Calculated properties

According to LAK on r2SCAN geometries, an O atom (bonded to 1 In, 1 Ga and 2 Zn at 1.89 to 2.36 Å) in amorphous InGaZnO4 (cooled at 270 K/ps) (defect-free, quenched sample 1) (remark: such values missed their lab check; a learned potential made the glass) has a quadrupole coupling C_Q of ¹⁷O of -2.22 MHz.